Computed values

Calculations on dilute-limit Pd incorporation in D022 Al3Ti (space group I4/mmm) with r²SCAN yield a heat of solution of Pd of -1.34 eV, a heat of solution of Pd at saturation of 0.67 eV and a change of volume by one atom of Pd of -2.0 Å³.
With r²SCAN, we obtain for dilute-limit Pd incorporation in hexagonal hafnium gallium nitride (Hf2GaN) (space group P63/mmc) a heat of solution of Pd of -0.33 eV, a heat of solution of Pd at saturation of 0.71 eV and a change of volume by one atom of Pd of 1.3 Å³.
Calculations on dilute-limit Pd incorporation in monoclinic V9Fe3Ga4 intermetallic (space group Pm) with r²SCAN yield a heat of solution of Pd of -0.65 eV, a heat of solution of Pd at saturation of 0.32 eV and a change of volume by one atom of Pd of 2.5 Å³.
Calculations on dilute-limit Pd incorporation in alpha-WB (space group I41/amd) with r²SCAN yield a heat of solution of Pd of 1.31 eV, a heat of solution of Pd at saturation of 1.55 eV and a change of volume by one atom of Pd of 0.8 Å³.
With r²SCAN, we obtain for a dilute Pd solute in Sc3Si5 (space group P-62m) a heat of solution of Pd of -1.41 eV, a heat of solution of Pd at saturation of 0.14 eV and a change of volume by one atom of Pd of 4.5 Å³.
Calculations on a dilute Pd solute in Nb5B6 (space group Cmmm) with r²SCAN yield a heat of solution of Pd of 1.53 eV, a heat of solution of Pd at saturation of 1.80 eV and a change of volume by one atom of Pd of -1.3 Å³.
Calculations on dilute-limit Pd incorporation in orthorhombic titanium silicide (Ti5Si4) (space group Pnma) with r²SCAN yield a heat of solution of Pd of -0.46 eV, a heat of solution of Pd at saturation of 0.55 eV and a change of volume by one atom of Pd of -3.1 Å³.
With r²SCAN, we obtain for dilute-limit Pd incorporation in hexagonal Co3Ga intermetallic (space group P63/mmc) a heat of solution of Pd of -0.24 eV, a heat of solution of Pd at saturation of 0.70 eV and a change of volume by one atom of Pd of 5.6 Å³.
Calculations on a dilute Pd solute in Ta5Au (space group Cmmm) with r²SCAN yield a heat of solution of Pd of -0.70 eV, a heat of solution of Pd at saturation of 0.11 eV and a change of volume by one atom of Pd of -2.1 Å³.
Calculations on dilute-limit Pd incorporation in cubic Fe2CoSn intermetallic (space group F-43m) with r²SCAN yield a heat of solution of Pd of -1.09 eV, a heat of solution of Pd at saturation of -0.08 eV and a change of volume by one atom of Pd of 5.4 Å³.
Calculations on a dilute Pd solute in Zr2GeN (space group P63/mmc) with r²SCAN yield a heat of solution of Pd of 0.06 eV, a heat of solution of Pd at saturation of 1.16 eV and a change of volume by one atom of Pd of 1.5 Å³.